the 180° domain wall on (10-10) in wurtzite Al0.667Sc0.167Ga0.167N (the zigzag inversion boundary IDB*, one random arrangement of 216 sites) was studied in HSE06 on r2SCAN+rVV10 geometries (remark: not checked against measurements), where its DW energy equals 203 mJ/m² and its average domain wall migration barrier per unit area for a one-step advance of a flat wall equals 449 mJ/m².
the 180-degree domain wall lying in (100) in ferroelectric Pca21 ZrO2 (tetragonal pattern retained, polar layers in registry, εa = 0% and εb = +3% normal to the polar axis) was studied in r2SCAN (remark: not checked against measurements), where its DW energy equals 135.5 mJ/m², its Eb for whole-wall migration by one step, oxygen staying within its cation tetrahedron equals 80.0 mJ/m² and its polarization discontinuity across the wall, O retained in its cation tetrahedron equals 92.8 μC cm⁻².
Within PBEsol, the 180° domain wall on (11-20) in wurtzite ZnS (the armchair inversion boundary, at +4% biaxial strain across the polar axis) (remark: not checked against measurements) is found to have a DW energy of 126.4 mJ/m², a domain-wall migration barrier per unit area of 108.3 mJ/m² and a change in polarization across the domain wall of 117.5 μC cm⁻².
Within r2SCAN on r2SCAN+rVV10 geometries, the 180° domain wall on (21-30) in wurtzite Ga0.750Sc0.250N (an IDB* with a kink every 2½ cells, whose step moves those kinks, one random arrangement of 216 sites) (remark: not checked against measurements) is found to have a DW energy of 269 mJ/m².
Within HSE06 on r2SCAN+rVV10 geometries, the 180-degree domain wall lying in (010) in ferroelectric Pca21 HfO2 (tetragonal pattern retained, polar layers in registry, εa = 0% and εb = -3% normal to the polar axis) (remark: not checked against measurements) is found to have a DW energy of 447.6 mJ/m² and an Eb for whole-wall migration by one step, oxygen staying within its cation tetrahedron of 87.9 mJ/m².
the 180° domain wall on the (21-30) plane in wurtzite SiC (IDB* wall with one kink per 2.5 unit cells, moving by kink propagation, +2% biaxial strain in the basal plane) was studied in r2SCAN+rVV10 (remark: not checked against measurements), where its DW energy equals 488.4 mJ/m², its domain-wall migration barrier per unit area equals 354.3 mJ/m², its depinning field for rigid motion of the whole domain wall at 0 K equals 34 MV/cm and its change in polarization across the domain wall equals 367.2 μC cm⁻².
Within HSE06 on r2SCAN+rVV10 geometries, the 180° domain wall on (10-10) in wurtzite Al0.870B0.130N (the zigzag inversion boundary IDB*, one random arrangement of 216 sites) (remark: not checked against measurements) is found to have a DW energy of 229 mJ/m² and an average domain wall migration barrier per unit area for a one-step advance of a flat wall of 494 mJ/m².
the 180° domain wall on the (11-20) plane in wurtzite Al0.917Sc0.083N (armchair 180° wall, one random site decoration, 240 sites) was studied in HSE06 on r2SCAN+rVV10 geometries (remark: not checked against measurements), where its DW energy equals 257 mJ/m² and its average domain wall migration barrier per unit area for a one-step advance of a flat wall equals 277 mJ/m².
Within HSE06 on r2SCAN+rVV10 geometries, the 180° domain wall on the (11-20) plane in wurtzite Ga0.933Sc0.067N (armchair 180° wall, one random site decoration, 240 sites) (remark: not checked against measurements) is found to have a DW energy of 327 mJ/m² and an average domain wall migration barrier per unit area for a one-step advance of a flat wall of 299 mJ/m².
the 180° domain wall on the (100) plane in tetragonal PbTi0.500Zr0.500O3 (random solid solution, one 180-site model) was studied in LDA on r2SCAN+rVV10 geometries (remark: not checked against measurements; the walls aren't all flat), where its DW energy equals 113 mJ/m².
Within PBEsol, the 180° domain wall on (10-10) in wurtzite CdS (the zigzag inversion boundary IDB*) (remark: not checked against measurements) is found to have a DW energy of 103.1 mJ/m², a domain-wall migration barrier per unit area of 184.7 mJ/m² and a change in polarization across the domain wall of 106.8 μC cm⁻².
the (011) wall between head-to-tail 90° domains in the polar o-phase (Pca21) of Hf0.5Zr0.5O2 (a twin that exchanges b and c, by the operation (-a,c,b), cations ordered in planes that alternate along a) was studied in LDA on r2SCAN+rVV10 geometries (remark: not checked against measurements), where its DW energy equals 551.4 mJ/m² and its Eb for whole-wall migration by one step, oxygen staying within its cation tetrahedron equals 135.0 mJ/m².
Within PBEsol on r2SCAN+rVV10 geometries, the 180° domain wall on the (11-20) plane in wurtzite Ga0.875Sc0.125N (armchair 180° wall, one random site decoration, 240 sites) (remark: not checked against measurements) is found to have a DW energy of 312 mJ/m² and an average domain wall migration barrier per unit area for a one-step advance of a flat wall of 261 mJ/m².
the 180° domain wall on the (10-10) plane in wurtzite Al0.741Mg0.130Zr0.130N (zigzag inversion domain boundary (IDB*), single random configuration of 216 sites) was studied in HSE06 on r2SCAN+rVV10 geometries (remark: not checked against measurements), where its DW energy equals 158 mJ/m² and its average domain wall migration barrier per unit area for a one-step advance of a flat wall equals 331 mJ/m².
Within LDA on r2SCAN+rVV10 geometries, the 180° domain wall on (11-20) in wurtzite CuBr (the armchair inversion boundary) (remark: not checked against measurements; a lower form on the path isn't counted) is found to have a DW energy of -9.4 mJ/m² and a domain-wall migration barrier per unit area of 60.8 mJ/m².
the 180° domain wall on (10-10) in wurtzite Al0.333Sc0.333Ga0.333N (the zigzag inversion boundary IDB*, one random arrangement of 216 sites) was studied in r2SCAN on r2SCAN+rVV10 geometries (remark: not checked against measurements), where its DW energy equals 197 mJ/m² and its average domain wall migration barrier per unit area for a one-step advance of a flat wall equals 357 mJ/m².